Calculated properties

Compound  Space group  Case  Theory  Remark  Result
atomic H adsorbed on bare Ge(111), with adatoms and rest atoms (2×2)  -  coverage 0.60 per nm²  RPBE-D3//r2SCAN+rVV10  the same calculation in r2SCAN+rVV10 missed its lab check; the gap nearly closes, so it's sensitive to the cell and method  adsorbate binding energy E_b (more negative = stronger binding) -2.43 eV; E(adsorbate/surface) − E(surface) − ½E(H2) -0.14 eV
Nb + Lu system (two neutral atoms in free space)  -  lowest electronic state found, head-on collision, vs. center-of-mass energy  scalar-relativistic PBE0  not checked against measurements  minimum internuclear distance at a collision energy of 1 eV 1.904 angstrom; minimum internuclear distance at a collision energy of 3 eV 1.799 angstrom; minimum internuclear distance at a collision energy of 10 eV 1.615 angstrom; minimum internuclear distance at a collision energy of 30 eV 1.410 angstrom; minimum internuclear distance at a collision energy of 100 eV 1.155 angstrom; minimum internuclear distance at a collision energy of 300 eV 0.929 angstrom
clean Si0.5Ge0.5(001)-2×1  -  band of the bend of SiH bonded to two Cl and Si (the lower in wavenumber of 2 such; one mode per cell) at the reacting site after the step SiH2Cl2(g) → SiHCl2* + H* (at the two atoms of one dimer (bare Si and bare Si)), 2.5 nm² cell  rev-vdW-DF2  the product may have lower forms  harmonic frequency 711 cm^-1
a-InZnO (In:Zn = 1:1)  -  O atom (bonded to 3 In and 2 Zn at 2.16 to 2.40 Å), defect-free, melt-quenched sample 4  HSE06 on r2SCAN geometries  such values missed their lab check; a learned potential made the glass; the sign means little, as η is near 1  ¹⁷O quadrupolar coupling constant C_Q -1.87 MHz
substitutional Sb on the Sn site in freestanding SnO monolayer  -  -  dielectric-dependent range-separated hybrid r2SCAN  a further charge may be stable  lowest-energy charge state for a mid-gap Fermi level 1 e; most positive thermodynamically stable charge 1 e; q_min (stable charge states) -2 e
Cl-decorated O vacancy near the interface of amorphous Al2O3 on amorphous In3GaZn2O8  -  a-Al2O3 side of interface 1, d = 0.4 Å  hybrid DFT (HSE06)  one site in one model  M_tot (spin) for charge state +1 0.00 μB; minimum bond length at the Cl atom (Cl–Al bond), charge state +1 2.441 angstrom; IAO atomic charge of Cl for the defect in charge state +1 -0.17 e
reaction MoO2I2* + B* → MoO2I* + BI* on the Mo(110) surface  -  -  harmonic transition-state theory on optB88-vdW//rev-vdW-DF2  the same calculation in rev-vdW-DF2 missed its lab check on barriers; a bond is so stretched that an adsorbate may be little more than its pieces  log10 k_b (s⁻¹ per site, unit coverages) at 300 °C 8.4
N-adatom 2×2 surface of AlN(0001), covered with H  -  reaction In(CH3)3(g) + H* → In(CH3)2* + CH4(g) (exchange with a surface group; the molecule's C atom bonds to the surface group's H atom, and the rest of the molecule stays on the surface) at a surface N adatom, 1.00 nm² supercell  r2SCAN+rVV10  -  transition-state interatomic distance of the C–H bond made in the reaction 1.45 angstrom; TS bond length of the In–C bond that is cleaved 2.46 angstrom; TS bond length of the N–H bond that is cleaved 1.33 angstrom; lower bound on ν‡ (imaginary mode, absolute value) 1420 cm^-1
cubic gallium arsenide  -  Sr substitutional on Ga, q = -1, Sr displaced from the lattice site after relaxation  DFT (PBEsol)  from a small supercell, whose images affect the defect strongly; rough, as an atom is too loosely held to be harmonic  on-site force constant of Sr along the softest direction 4.3 eV/Å²; intermediate principal value of the onsite force-constant tensor Φ_ii of the strontium atom 4.3 eV/Å²; on-site IFC of Sr (stiffest axis) 9.1 eV/Å²
reaction AlH2(acac)* → AlH(acac)* + H* on Ni(111)  -  acac: acetylacetonate  harmonic transition-state theory on RPBE//rev-vdW-DF2  -  log10 k_b (s⁻¹ per site, unit coverages) at 300 °C -1.7; log10 of the reactive sticking coefficient at 300 °C -4.8
gaseous NbO  -  name: niobium monoxide  ωB97X-D3(BJ)  -  zero point energy (ZPE) 0.066 eV; harmonic vibrational frequency 1060 cm^-1
titanium monosilicide  Pnma, no. 62  free-standing wire, 0.56 nm across and running along [010],, 6 atoms/cell, cell formula Ti3Si3  DFT (r2SCAN)  magnetic here, unlike the bulk, perhaps spuriously  Fermi-level DOS per atom 0.496 states/(eV atom)
zinc-blende boron arsenide  -  F interstitial, q = -1, without phonon-carrier scattering  PBEsol (partly with r2SCAN force constants) + T-matrix and Boltzmann transport  the same calculation in r2SCAN missed its lab check on dopants that give free carriers  lattice contribution to the thermal conductivity at 300 K with 1 × 10¹⁷ defects per cm³ 1250 W/(m K); lattice thermal conductivity at 300 K for a defect concentration of 1 × 10¹⁸ cm⁻³ 1170 W/(m K); k_L (300 K, defect conc. 1e19 cm⁻³) 788 W/(m K); phononic thermal conductivity at 300 K with 1 × 10²⁰ defects per cubic centimeter 268 W/(m K); k_L (300 K, defect conc. 1e21 cm⁻³) 87.8 W/(m K)
gas-phase reaction Ru(cyclo[CHCHCHCHN])(EtCp) + SiF(OSiH3)3 → Ru(EtCp)F + Si(OSiH3)3(cyclo[NCHCHCHCH])  -  second reactant: a molecular model of a fluoride; surface modeled: silica  collision-limit rate theory on PW6B95-D3(BJ)//ωB97X-D3(BJ)  not checked against measurements; no saddle was found, and the real rate may be far lower  decadic logarithm of an upper limit on the reaction rate constant in cm³ per molecule per second at 100 °C in the high-pressure limit -41.4; decadic logarithm of an upper limit on the reaction rate constant in cm³ per molecule per second at 200 °C in the high-pressure limit -34.3; decadic logarithm of an upper limit on the reaction rate constant in cm³ per molecule per second at 300 °C in the high-pressure limit -29.8; decadic logarithm of an upper limit on the reaction rate constant in cm³ per molecule per second at 400 °C in the high-pressure limit -26.6
amorphous In-Ga-Zn oxide (In:Ga:Zn = 1:3:2)  -  Ga atom (neighbours O at 1.79, 1.82 and 1.83 Å; nearest metal In at 2.87 Å; 2.52 Å from the defect) with the most spin in its sphere at an O vacancy holding one H (charge 0; as H on metal; the missing O was bonded to 2 Ga and 1 Zn; nearest metals Ga at 1.9 Å, Zn at 1.9 Å, Ga at 2.5 Å, Ga at 3.2 Å and In at 3.4 Å)  HSE06 on r2SCAN geometries  a learned potential made the glass; this form is never the stable one in HSE06  spin-up minus spin-down s-electron count in the atomic PAW sphere 0.056 electrons; p-orbital spin population in the atom's PAW sphere 0.079 electrons; d-projected spin population within the atomic PAW sphere 0.016 electrons
tungsten  Im-3m, no. 229  free-standing wire, 1.27 nm across and running along [100],, 25 atoms per unit cell  RPBE on rescaled r2SCAN geometries  not checked against measurements  energy ΔE above the bulk crystalline phase (T = 0 K) 1.063 eV/atom; excess energy normalized by the nominal surface area at 0 K 3.32 J/m^2
intrinsic SF on (111) in random-alloy ZB Zn0.667Mg0.333Se  -  in the absence of segregation  PBEsol on r2SCAN geometries  the same calculation in r2SCAN missed its lab check  SFE 2.0 mJ/m²
Ruddlesden-Popper Sr3Ti2O7 with 1 La for Sr and 1 Na for Sr in 2 formula units  -  lowest arrangement found, stress-free, space group P1, the ideal Ruddlesden-Popper cell's axes a ≤ b  PBEsol on r2SCAN+rVV10 geometries  not checked against measurements  average sodium Born charge along a 1.13 e; average Born dynamical charge of Na along b 1.12 e; Born effective charge along c averaged over all Na ions 1.35 e; average titanium Born charge along a 6.75 e; average Born dynamical charge of Ti along b 6.78 e; Born effective charge along c averaged over all Ti ions 5.29 e
CH2CNHCH/Co(0001) adsorption system  -  -  rev-vdW-DF2  this method missed its lab check  ΔE_form with CH4, NH3 and H2 gases as the energy reference 3.61 eV
amorphous In-Ga-Zn oxide (In:Ga:Zn = 4:1:1)  -  O atom (bonded to 3 In and 1 Zn; 3.62 Å from the defect) at an O vacancy holding two H (charge +2; as one H on metal and a hydroxyl; the missing O was bonded to 3 In and 1 Zn; nearest metals Zn at 1.9 Å, In at 2.1 Å, In at 2.2 Å, In at 2.4 Å and In at 3.6 Å)  DFT (r2SCAN)  not checked against measurements; a learned potential made the glass; without the cell's charged background, about 0.2 eV higher per unit of positive charge; with the core hole its sign may differ  ΔE_B(O 1s, initial state) with respect to the pristine-film O average 0.38 eV; O 1s BE shift (initial state only, same atom, defective minus pristine) -0.05 eV
surface reaction SiCl3F* → SiCl2F* + Cl* on the Si-terminated PtSi(011) surface (axes b < a < c)  -  -  r2SCAN+rVV10//rev-vdW-DF2  not checked against measurements  reaction energy with each species adsorbed separately -1.62 eV
amorphous In-Ga-Zn oxide (In:Ga:Zn = 2:2:1)  -  O atom (bonded to 3 In and 1 Ga at 2.02 to 2.46 Å), defect-free, quenched sample 5  DFT (r2SCAN)  such values missed their lab check; a learned potential made the glass  ¹⁷O quadrupolar coupling constant C_Q 2.94 MHz; asymmetry η_Q of the quadrupole coupling tensor 0.80
B3-type Al0.75Sc0.25N with Y at 8.33% cation-site occupancy  -  unstressed, disorder represented by a single Al32Sc12Y4N48 quasirandom cell  DFT (PBEsol)  not checked against measurements  relative energy with respect to the wurtzite phase 112.4 meV per formula unit
Ru substituting for Ni at the (110) twin boundary in MnP-type NiSi  -  1.47 solute atoms per nm²  r2SCAN + Landauer transport  this method missed its lab check on pure metals' clean boundaries; may not be converged  change in specific resistance relative to the clean grain boundary 0.26 fΩ m²; specific resistance 1.43 fΩ m²; mean electron reflectivity 46.4 %; Landauer conductance per unit area 0.3246 ×10¹⁵ S/m²
gas-phase reaction HfCpCl3 + SiH(OSiH3)3 → HfHCl3 + Si(OSiH3)3(cyclo[CHCHCHCHCH])  -  second reactant: a molecular model of a hydride; surface modeled: silica  PBE0-D3(BJ)//ωB97X-D3(BJ)  not checked against measurements  ΔH_rxn at 298 K 178.3 kJ mol⁻¹
the gas-phase reaction [InH2Et]2 → 2 InH2Et  -  -  a collision-limit estimate on ωB97M(2)//PBE0-D3(BJ)  not checked against measurements  upper-limit estimate of log10(k_∞ / s⁻¹) at T = 200 °C 8.1; upper-limit estimate of log10(k_∞ / s⁻¹) at T = 300 °C 10.1; upper-limit estimate of log10(k_∞ / s⁻¹) at T = 400 °C 11.6
gas-phase reaction GeH3(OH) → GeH2(OH) + H  -  -  PBE0-D3(BJ)  -  bond dissociation enthalpy at 298 K 333.0 kJ mol⁻¹; ΔS(298 K, 1 bar) for the reaction 119 J/(mol K)
AlN, layered hexagonal, buckling suppressed by constraint, Lu dopant on 8.33% of cation sites  -  wz (0001) in-plane lattice, ε_∥ = +1%, 1 SQS, Al44Lu4N48  DFT (r2SCAN)  not checked against measurements  cell parameter a 3.192 angstrom; c 4.436 angstrom
amorphous InGaZnO4  -  Ga atom (bonded to 4 O; 3.12 Å from the defect) at interstitial H (charge -1; as H on metal; nearest metals In at 1.9 Å, Ga at 2.0 Å, Zn at 2.6 Å, Ga at 3.1 Å and Zn at 3.4 Å)  LAK on r2SCAN geometries  such values missed their lab check; a learned potential made the glass; usually not the lowest form at this charge  nuclear quadrupole coupling constant C_Q of ⁷¹Ga 22.5 MHz
aqueous reaction Si(NHSiH3)F2-NHSiH3 + OH⁻ (Si–N scission, SiN_x cluster model)  -  3 additional explicit water molecules, 1 M etchant, associative mechanism  PBE0-D3(BJ)/SMD//B3LYP-D4  this method missed its lab check; the change with temperature is unreliable; ωB97M-V's Si-N barriers are far below those from measured etch rates  log₁₀(k_TST/s⁻¹) per bond (80 °C, [etchant] = 1 M) 4.4
SiH(NMe2)3 adsorbed on Ir(111), with a quarter layer of O in fcc hollows (2×2)  -  non-dissociative adsorption, θ = 0.98 nm⁻²  rev-vdW-DF2  at best metastable, as a reacted form is lower in r2SCAN+rVV10  minimum H-Ir distance between adsorbate H and surface Ir 1.73 angstrom
LuNi2Si2  I4/mmm, no. 139  -  DFT (PBEsol)  -  unit-cell edge length a 3.8623 angstrom; lattice constant c 9.4361 angstrom